DFT results

Within r2SCAN, TiVN (space group P3m1, No. 156) is found to have an average volume per atom of 11.3 Å3/atom. Ga2AlBSb4 (space group P3m1, No. 156) was studied in PBEsol (remark: without LO-TO splitting), where its highest Γ-point phonon frequency equals 517 cm⁻¹. Within PBEsol, ScAgAl (space group P-6m2, No. 187) is found to have a density of states within about 0.2 eV of the Fermi energy of 0.780 states/eV per atom, a ⟨v_F⟩ of 4.099 10⁵ m/s, a G_VRH of 52.02 GPa, a Hill Young's modulus E_H of 131.4 GPa, an elastic modulus C11 of 189.7 GPa and an elastic modulus C12 of 69.09 GPa. Al3ZnP2 (space group C2/m, No. 12) was studied in PBEsol, where its average volume per atom equals 16.4 Å3/atom. Within TM, Ni2CuZn4 (space group I4/mmm, No. 139) is found to have a formation enthalpy of -0.11 eV atom⁻¹. Within LDA, HgZn4Se4Te (space group Imm2, No. 44) is found to have a bulk elastic modulus of 65 GPa. zinc-blende BP (space group F-43m, No. 216) (+3% [110]/[001] shear strain) was studied in AM05, where its elastic strain energy equals 6.038 meV per atom and its shearing stress equals 5.477 GPa. Ti3Ir2Pt (space group P4/mmm, No. 123) (ε_biax = +1.2% in the (001) plane) was studied in r2SCAN, where its min. optical phonon freq. at Γ (imag. as negative) equals 60.70 cm⁻¹.